Calculated properties

the aqueous cleavage of the Si-C bond of SiH-CH2 at a corner of the cage Si4(CH2)6, whose other corners bear H (a cluster model of SiC) by HF (3 further explicit waters, etchant at 1 mol/L, direct path with no adduct) was studied in LC-ωPBE-D3(BJ)/SMD//B3LYP-D4 (remark: this method missed its lab check; the change with temperature is unreliable), where its log10(k_Eyring/s⁻¹) per bond at 80 °C with 1 mol/L etchant equals -16.9.
Si(OSiH3)(OH)2–OSiH3 + H2O (aqueous Si–O cleavage, SiO2 cluster model) (no added explicit waters, c(etchant) = 1 mol dm⁻³, via an associative pathway) was studied in r²SCAN-D4/SMD//B3LYP-D4 (remark: this method missed its lab check; the change with temperature is unreliable), where its log10(k_Eyring/s⁻¹) per bond at 80 °C in pure water equals -7.8 and its log10(k_Eyring/s⁻¹) per bond at 160 °C in pure water equals -5.0.
H2O2-mediated Al–O bond scission in the Al2O3 model cluster Al(OH)F(H2O)-OAl(OH)2(H2O) in water without cleavage of the etchant's O–O bond (with 3 extra explicit water molecules and 1 M etchant, route where the new group first attaches to the metal) was studied in r²SCAN-D4/SMD//B3LYP-D4 (remark: this method missed its lab check; the change with temperature is unreliable; the metal has fewer neighbors than in many solids, so may react far more easily than its film; the metal may hold too few waters; ωB97M-V's barriers on metals are below measured ones; forms with a further bridge, which can be much lower, were left out), where its log10(k_Eyring/s⁻¹) per bond at 80 °C with 1 mol/L etchant equals 6.0.
the breaking of the silicon-silicon bond in SiF3-SiH2OH (a molecular model of silicon) by the HF2⁻ ion in water (3 additional explicit water molecules, 1 M etchant, associative mechanism) was studied in ωB97M-V/C-PCM//B3LYP-D4 (remark: this method missed its lab check; the change with temperature is unreliable), where its log10(k_Eyring/s⁻¹) per bond at 80 °C with 1 mol/L etchant equals 5.3.
Within ωB97M-V/C-PCM//B3LYP-D4, the aqueous oxidation of the Ge-Si bond of Ge(OH)-Si at a corner of a ten-atom cage cut from silicon and capped with H, as on a (111) face, with Si elsewhere (a cluster model of SiGe) by HO2⁻ (multistep oxidation in 1 M etchant with 3 extra explicit solvent waters) (remark: this method missed its lab check; the change with temperature is unreliable; ωB97M-V's barriers for Ge and SiGe are far above those from measured etch rates) is found to have a log10(k_Eyring/s⁻¹) per bond at 80 °C with 1 mol/L etchant of 7.6.
the aqueous cleavage of the Si-O bond of Si(OH)3-OPO(OH)2 (a cluster model of phosphosilicate glass) by two HF (3 further explicit waters, etchant at 1 mol/L, its parts already together, associative path) was studied in PBE0-D3(BJ)/SMD//B3LYP-D4 (remark: this method missed its lab check; the change with temperature is unreliable), where its log10 of the per-bond transition state theory rate in s⁻¹ at 80 °C with 1 M preformed etchant complex equals 7.6.
HO2⁻-mediated Ge–H bond oxidation of the SiGe model cluster Ge(GeH3)(SiH3)2–H in aqueous solution (concerted oxidation with 3 additional explicit waters, etchant concentration 1 mol L⁻¹) was studied in ωB97M-V/C-PCM//B3LYP-D4 (remark: this method missed its lab check; the change with temperature is unreliable; probably too high, as this functional overestimates saddles with a long O-O bond; ωB97M-V's barriers for Ge and SiGe are far above those from measured etch rates), where its log10(k_Eyring/s⁻¹) per bond at 80 °C with 1 mol/L etchant equals -9.1.
the aqueous oxidation of the Si-Si bond of SiF3-SiH2CH3 (a cluster model of carbon-doped silicon) by H2O2 (3 further explicit waters, etchant at 1 mol/L, multistep oxidation) was studied in DLPNO-CCSD(T)/CBS//B3LYP-D4 plus ωB97M-V/SMD solvation (remark: this method missed its lab check; the change with temperature is unreliable), where its log10(k_Eyring/s⁻¹) per bond at 80 °C with 1 mol/L etchant equals 0.1.
Within ωB97M-V/SMD//B3LYP-D4, the aqueous cleavage of the Zr-O bond of Zr(OH)3-OZr(OH)3 (a cluster model of ZrO2) by HF2⁻ (3 further explicit waters, etchant at 1 mol/L, a path on which the metal first binds the new group) (remark: this method missed its lab check; the metal has fewer neighbors than in many solids, so may react far more easily than its film; the metal may hold too few waters; ωB97M-V's barriers on metals are below measured ones; forms with a further bridge, which can be much lower, were left out) is found to have a log10(k_Eyring/s⁻¹) per bond at 25 °C with 1 mol/L etchant of 4.2.
Within PBE0-D3(BJ)/SMD//B3LYP-D4, the aqueous cleavage of the Si-H bond of SiH(NH2)2-H (a cluster model of hydrogen-rich nitride or polysilazane) by F⁻ (3 further explicit waters, etchant at 1 mol/L, associative path) (remark: this method missed its lab check; the change with temperature is unreliable) is found to have a log10(k_Eyring/s⁻¹) per bond at 80 °C with 1 mol/L etchant of -0.5.
aqueous-phase Si–Br cleavage through HF attack on a Si(SiH3)3–Br cluster representing silicon after halogen etching (3 additional explicit water molecules, 1 M etchant, associative mechanism) was studied in ωB97M-V/C-PCM//B3LYP-D4 (remark: this method missed its lab check; the change with temperature is unreliable), where its log10(k_Eyring/s⁻¹) per bond at 80 °C with 1 mol/L etchant equals 5.7.
Within LC-ωPBE-D3(BJ)/SMD//B3LYP-D4, the aqueous reaction GeF3-OSi(OH)3 + F⁻ (Ge–O cleavage, Ge silicate cluster model) (3 additional explicit water molecules, 1 M etchant, associative mechanism) (remark: this method missed its lab check; the change with temperature is unreliable) is found to have a log10(k_Eyring/s⁻¹) per bond at 80 °C with 1 mol/L etchant of 7.2.
Within DLPNO-CCSD(T)/CBS//B3LYP-D4 plus ωB97M-V/SMD solvation, the reaction of the HF2⁻ anion with Si(OSiH3)(OH)2–OSiH3 (model compound for SiO2) that cleaves the Si–O linkage in water (no added explicit waters, c(etchant) = 1 mol dm⁻³, via an associative pathway) (remark: this method missed its lab check; the change with temperature is unreliable; with so few waters the barrier may be far off) is found to have a log10(k_Eyring/s⁻¹) per bond at 80 °C with 1 mol/L etchant of 6.4.
Within PBE0-D3(BJ)/SMD//B3LYP-D4, the splitting of the silicon–chlorine bond of SiH(SiH3)2–Cl (a cluster mimicking silicon etched with a halogen) by HF2⁻ in water (3 additional explicit water molecules, 1 M etchant, associative mechanism) (remark: this method missed its lab check; the change with temperature is unreliable; rough, as its top isn't a saddle) is found to have a log10(k_Eyring/s⁻¹) per bond at 80 °C with 1 mol/L etchant of 6.7.
H2PO4⁻-induced Si–O scission of Si(NH2)2(OH)-OSiH3 (SiON cluster model) in water (3 additional explicit water molecules, 1 M etchant, associative mechanism) was studied in ωB97M-V/C-PCM//B3LYP-D4 (remark: this method missed its lab check; the change with temperature is unreliable; probably overstates the barrier, as another protonated group would leave first), where its log10(k_Eyring/s⁻¹) per bond at 80 °C with 1 mol/L etchant equals 3.5 and its log10(k_Eyring/s⁻¹) per bond at 160 °C with 1 mol/L etchant equals 4.6.
the aqueous cleavage of the Zr-O bond of Zr(OH)3-OZr(OH)3 (a cluster model of ZrO2) by acid hydrolysis with H3O⁺ (6 further explicit waters, etchant at 1 mol/L, hydrolysis) was studied in LC-ωPBE-D3(BJ)/SMD//B3LYP-D4 (remark: this method missed its lab check; the change with temperature is unreliable; the metal has fewer neighbors than in many solids, so may react far more easily than its film; the metal may hold too few waters; ωB97M-V's barriers on metals are below measured ones; forms with a further bridge, which can be much lower, were left out), where its log10(k_Eyring/s⁻¹) per bond at 80 °C with 1 mol/L etchant equals 3.1 and its log10(k_Eyring/s⁻¹) per bond at 160 °C with 1 mol/L etchant equals 4.9.
the attack of HF2⁻ on Si(CH2CH2CF3)(CH3)2-OSiH3 (a cluster representing a silylated oxide or low-κ dielectric film) that breaks the Si–O bond in water (3 additional explicit water molecules, 1 M etchant, associative mechanism) was studied in PBE0-D3(BJ)/SMD//B3LYP-D4 (remark: this method missed its lab check; the change with temperature is unreliable), where its log10(k_Eyring/s⁻¹) per bond at 80 °C with 1 mol/L etchant equals -2.6.
the aqueous cleavage of the Si-O bond of Si(OH)2F-OH by HF with H3PO4 (3 further explicit waters, etchant at 1 mol/L, its parts already together, associative path) was studied in LC-ωPBE-D3(BJ)/SMD//B3LYP-D4 (remark: this method missed its lab check; the change with temperature is unreliable), where its log10 of the per-bond transition state theory rate in s⁻¹ at 80 °C with 1 M preformed etchant complex equals 4.3 and its log10 of the per-bond transition state theory rate in s⁻¹ at 160 °C with 1 M preformed etchant complex equals 3.9.
the reaction of H3O⁺(aq) with the Ga2O3 model cluster Ga(OH)2(H2O)-OGa(OH)2(H2O) that hydrolyzes the Ga–O bond (hydrolysis in 1 M etchant with 3 extra explicit solvent waters) was studied in ωB97M-V/C-PCM//B3LYP-D4 (remark: this method missed its lab check; the change with temperature is unreliable; the metal has fewer neighbors than in many solids, so may react far more easily than its film; the metal may hold too few waters; ωB97M-V's barriers on metals are below measured ones; forms with a further bridge, which can be much lower, were left out), where its log10(k_Eyring/s⁻¹) per bond at 80 °C with 1 mol/L etchant equals 4.9 and its log10(k_Eyring/s⁻¹) per bond at 160 °C with 1 mol/L etchant equals 6.2.
Within PBE0-D3(BJ)/SMD//B3LYP-D4, H2O2 oxidation of the Si-Si bond in SiH3-SiH3, a cluster model of silicon, in water (multistep oxidation in 1 M etchant with 4 extra explicit solvent waters) (remark: this method missed its lab check; the change with temperature is unreliable) is found to have a log10(k_Eyring/s⁻¹) per bond at 80 °C with 1 mol/L etchant of -4.9.
aqueous Si-Cl bond hydrolysis in the halogen-etched Si model cluster Si(SiH3)3-Cl (adduct-free direct route in pure H₂O, 6 explicit waters in addition to the reactants) was studied in ωB97M-V/C-PCM//B3LYP-D4 (remark: this method missed its lab check; the change with temperature is unreliable), where its log10(k_Eyring/s⁻¹) per bond at 80 °C in pure water equals 5.4 and its log10(k_Eyring/s⁻¹) per bond at 160 °C in pure water equals 5.2.
Within ωB97M-V/C-PCM//B3LYP-D4, the reaction of the HF2⁻ anion with ScCl2(H2O)–OSc(OH)2(H2O) (model compound for Sc2O3) that cleaves the Sc–O linkage in water (with 3 extra explicit water molecules and 1 M etchant, route where the new group first attaches to the metal) (remark: this method missed its lab check; the change with temperature is unreliable; the metal has fewer neighbors than in many solids, so may react far more easily than its film; the metal may hold too few waters; ωB97M-V's barriers on metals are below measured ones; forms with a further bridge, which can be much lower, were left out) is found to have a log10(k_Eyring/s⁻¹) per bond at 80 °C with 1 mol/L etchant of 2.9.
the reaction of H3O⁺(aq) with the GeO2 model cluster Ge(OH)3-OGe(OH)3 that hydrolyzes the Ge–O bond (2 additional explicit water molecules, 1 M etchant, associative mechanism) was studied in ωB97M-V/C-PCM//B3LYP-D4 (remark: this method missed its lab check; the change with temperature is unreliable; probably too high, as the hydronium must stay beside the bond), where its log10(k_Eyring/s⁻¹) per bond at 80 °C with 1 mol/L etchant equals 4.8 and its log10(k_Eyring/s⁻¹) per bond at 160 °C with 1 mol/L etchant equals 4.5.
Within ωB97M-V/C-PCM//B3LYP-D4, the aqueous oxidation of the Ge-Si bond of GeH(OH)2-SiH3 (a cluster model of SiGe) by H2O2 (3 further explicit waters, etchant at 1 mol/L, multistep oxidation) (remark: this method missed its lab check; the change with temperature is unreliable; ωB97M-V's barriers for Ge and SiGe are far above those from measured etch rates) is found to have a log10(k_Eyring/s⁻¹) per bond at 80 °C with 1 mol/L etchant of -0.1.